Computed values

solid hydrogen peroxide (HO) (No. 92), at 6 GPa
functional: rVV10
remark: without LO-TO splitting
maximum zone-center phonon frequency (no LO-TO splitting): 3108 cm^-1

LiNa₂CuO₂ (No. 139)
functional: PET-MAD-S 1.6+D3(BJ) (machine-learned potential)
remark: without LO-TO splitting
maximum zone-center phonon frequency (no LO-TO splitting): 828 cm^-1

HfCu₆Ga (No. 123)
functional: DFT-PBEsol
volume per atom: 13.1 Å³ per atom

In₂Al₃N₅ (No. 166)
functional: PET-OMAD-S (machine-learned potential)
lattice thermal conductivity at 300 K, averaged over x, y and z: 10.00 W/mK
κL perpendicular to c at 300 K: 11.38 W/mK
c-axis phonon thermal conductivity κph at T = 300 K: 7.248 W/mK
average κL at 300 K (isotopically pure): 10.01 W/mK

TiRhCuPb (F-43m)
functional: MACE-MPA-0 (machine-learned potential)
formation energy: -0.13 eV per atom

Mg₇Sb (No. 187)
functional: r²SCAN+SOC
volume per atom: 22.6 Å³ per atom

CdGeAsSb (No. 9), +2% biaxial strain in the (100) plane
functional: GAM
volume per atom: 31.9 Å³ per atom

NiAg2Cu3 (P2/m)
functional: EAM (force field)
polycrystalline shear modulus in the Voigt-Reuss-Hill approximation: 28.17 GPa
Hill-averaged Young's modulus: 78.40 GPa
Hill-averaged Poisson ratio: 0.391
speed of sound (longitudinal, polycrystalline): 4.121 km s⁻¹
polycrystalline shear wave velocity: 1.741 km s⁻¹
Debye temperature (elastic): 244.0 K

Ca5Sb2OTe (P4/mmm)
functional: SevenNet-0 (machine-learned potential)
remark: without LO-TO splitting
maximum zone-center phonon frequency (no LO-TO splitting): 245 cm^-1

ScZrRh₆ (No. 123)
functional: DFT-PBEsol
bulk elastic modulus: 225 GPa

SrPdMnSi2 (F222)
functional: DFT-r2SCAN
remark: doubtful
volume per atom: 18.7 Å³ per atom

Ta₃Cu₂ (No. 139)
functional: PET-OMat-S (machine-learned potential)
volume per atom: 15.9 Å³ per atom

BaCuSeF (No. 129)
functional: SG4
computed direct gap Eg,dir: 1.338 eV
experiment: band gap 3.0 eV (298 K, bulk sample, undoped)

KAuTe₂ (No. 127)
functional: DFT-r2SCAN
conduction-band effective mass: 0.59 m_0

Be₂Zn₃Se₄Te (No. 160)
functional: r²SCAN+D4
computed band gap: 2.12 eV

MgLaScCd (No. 216), +1% uniaxial strain along [100]
functional: DFT-r2SCAN
min. optical phonon freq. at Γ (imag. as negative): 95.41 cm^-1